- LiTiO(PO4) (space group Pnma): r²SCAN bandgap (r2SCAN, SOC not included) 3.66 eV
- Na3Sc2ZrO6 (space group C2/m): r²SCAN nearest-neighbour Zr–O distance 2.15 Å, nearest-neighbour Sc–O distance 2.16 Å, nearest-neighbour Na–O distance 2.41 Å
- Li3US4 (space group I4/mmm): r²SCAN formation energy relative to the convex hull 12 meV/atom, atomisation energy per atom 4.34 eV/atom, ρ 4.29 g/cc, formation energy with SOC -1.593 eV/atom
- Co5Pt (space group Amm2): r²SCAN magnetization M 1.60 μB/atom